formula	symmetry	case	method	remark	result
rhombohedral GeTe	-	point defect C_Ge	DD-RSH-CAM	this charge state isn't settled	nearest-neighbour distance d_NN of C (neighbour: Ge), charge -2 2.03 angstrom; magnitude of the C displacement from its lattice site for defect charge -2 2.52 angstrom
amorphous organosilicate dielectric (SiCOH) averaging 0.67 methyl groups per silicon atom (simulated as Si27C18O45H54)	-	reaction Si-O + H2 → Si-H + H-O of one molecule with one Si-O bond, mean value for 3 representative bonds	PBE0-D3(BJ) on r²SCAN+rVV10 geometries	barely checked against measurements; the glass is a bond-switching model; probably about 0.2 eV too low, to judge by coupled cluster on molecules	transition-state energy relative to the gas-phase molecule and pristine glass 2.66 eV; activation energy relative to the molecule's lowest-energy state next to the bond 2.76 eV
boron- and gadolinium-codoped wurtzite AlN, with 16.7% and 16.7% of cation sites occupied, respectively	-	relaxed lattice parameters and positions (zero stress), one Al32B8Gd8N48 SQS, no configurational averaging	r²SCAN+rVV10	this method missed its lab check	ε∞ (E ⊥ c) 5.08; high-frequency dielectric constant parallel to the c axis 5.13
the reaction Ti(N(CH3)2)2(NH3)Cl* → Ti(N(CH3)2)2(HCl)(NH2)* on N/Ti-terminated TiN(100)	-	-	r²SCAN+rVV10//rev-vdW-DF2	this method puts whole depositions too far uphill	reaction energy at infinite separation of the adsorbed species 1.77 eV
wurtzite ZnO alloyed with Mg at 58.3% of the cation sites	-	relaxed lattice parameters and positions (zero stress), one Mg28Zn20O48 SQS, no configurational averaging	r²SCAN+rVV10	not checked against measurements	electromechanical coupling coefficient k_t² 18.1 %
loss of one H atom from adsorbed N(CH3)2 to the Ru(0001) surface, leaving CH3NCH2* and H*	-	-	RPBE//rev-vdW-DF2	-	forward barrier E_a,fwd, referenced to the adsorbed reactant 0.46 eV
F_O in amorphous In-Ga-Zn-O (In:Ga:Zn = 3:1:1)	-	site: O, original coordination: 2 Zn (2.00, 2.06 Å) + 2 In (2.12, 2.21 Å), Fermi level: CBM, reference states: ½F2 and ½O2	r2SCAN meta-GGA	a learned potential made the glass; not checked against measurements; one site in one model	energy of formation for charge state +1 -1.32 eV
hydroxylated monoclinic ZrO2(-111), with 4.5 bridging OH per nm²	-	reaction [C5H13O2Si]* + Ru(tmm)(CO)3 → [C5H13O2Si]Ru(tmm)(CO)2* + CO (Ru(tmm)(CO)3 = tricarbonyl(trimethylenemethane)ruthenium) at a full inhibitor layer of trimethoxy(propyl)silane (bound by Si(nPr)(OMe)3 + H* → SiC5H13O2* + CH4O; 2.3 per nm²), 1.33 nm² cell, gas at 10 Pa	transition-state theory on HSE06-D3(BJ)//r²SCAN+rVV10	not checked against measurements; from a constrained structure, not a true saddle; with estimated vibrations	log10 of the rate constant from the adsorbed state in s⁻¹ at 250 °C -31.4
baddeleyite-type HfO2	-	point defect Fe_i, charge 0, spin 1, about C1 symmetry, nucleus: Hf with 7 O at 2.09 to 2.25 Å and 1 Fe at 2.62 Å, 2.62 Å from the atom with the most spin	PBEsol on HSE06 geometries	-	integrated spin magnetization in the atom's Voronoi volume -0.060 electrons
gaseous ZnEtF	-	name: ethylfluorozinc	CCSD(T)//ωB97X-D3(BJ)	not checked against measurements; the ion is at best metastable; a dipole-bound anion wouldn't show in this basis	adiabatic EA -0.05 eV
dissociation of adsorbed CHC into adsorbed C2 and H on O-precovered Mo(110) (14.3 O atoms per nm²)	-	surface cell area 1.12 nm²	rev-vdW-DF2	this method missed its lab check on clean surfaces' barriers; the surface itself rearranges; the layer rearranges into a higher form than its reference, and a lower one may exist; an adsorbed atom has sunk below the surface; the search may have missed a lower arrangement of the layer; no saddle, and the path may rise further	E_max(proposed path) − E(separately adsorbed products) 1.90 eV
Cu	Fm-3m, No. 225	shear plane (111), shear direction [11-2], remaining stresses zero	r2SCAN meta-GGA	-	E_strain at shear strain γ = 1.4% 0.3 meV atom⁻¹; E_strain at shear strain γ = 3.5% 1.5 meV atom⁻¹; E_strain at shear strain γ = 7% 5.4 meV atom⁻¹; E_strain at shear strain γ = 10.5% 10.8 meV atom⁻¹; E_strain at shear strain γ = 12.2% 13.8 meV atom⁻¹; E_strain at shear strain γ = 14% 16.8 meV atom⁻¹
amorphous HfO2 on amorphous SiO2	-	interstitial H (charge -1; 3.0 Å into the amorphous HfO2 from the interface; nearest its centre are H at 0.0 Å, Hf at 1.9 Å and Hf at 2.0 Å) in a stack	PBEsol on HSE06 geometries	atoms' shifts narrowly missed their lab check; one small model of the interface	defect-induced initial-state Hf 4f core-level shift for one atom 2.5 Å from the defect center -0.03 eV; defect-induced initial-state O 1s core-level shift for one atom 2.7 Å from the defect center -0.09 eV; defect-induced initial-state O 1s core-level shift for one atom 2.8 Å from the defect center -0.14 eV; defect-induced initial-state O 1s core-level shift for one atom 3.1 Å from the defect center -0.21 eV; defect-induced O 1s core-level binding energy shift (initial-state approximation, mean of 2 atoms at 3.5 Å from the defect centre, lower-valued of 2 groups there) -0.18 eV; defect-induced O 1s XPS binding energy shift in the initial-state approximation for the one atom of the higher-valued of 2 types located 3.5 Å from the center of the defect -0.13 eV
BuPO3H2 adsorbed on Si(100)-(2×1), with one OH and one H on each dimer, and every OH on the same side of the row	-	intact molecule, surface coverage 0.42 nm^-2	r²SCAN+rVV10	not checked against measurements	E_ad (negative values indicate attraction to the surface) -1.19 eV
gas-phase reaction ZrCl4 + H2S → ZrCl3(SH) + HCl	-	-	PBE0-D3(BJ)	not checked against measurements; the saddle lies below the separated products; the barrier from the reactants' complex may be much higher	one-step barrier height in enthalpy at 298 K with respect to the free reactants 48.8 kJ/mol; single-step activation entropy from isolated reactants at T = 298 K, p = 1 bar -133 J/(mol K)
InGaZnO4 in the amorphous phase	-	Zn atom (bonded to 4 O; 3.59 Å from the defect) at interstitial H (charge -1; as H on metal; nearest metals Zn at 1.6 Å, Ga at 1.9 Å, Zn at 2.7 Å, Zn at 3.0 Å and Zn at 3.6 Å)	r2SCAN meta-GGA	not checked against measurements; a learned potential made the glass; usually not the lowest form at this charge; without the cell's charged background, about 0.2 eV higher per unit of positive charge; with the core hole its sign may differ	initial-state zinc 1s core-electron binding energy minus its mean value in the film without defects -0.23 eV; initial-state contribution to the Zn 1s binding energy shift, referenced to the same atom with no defect present 0.03 eV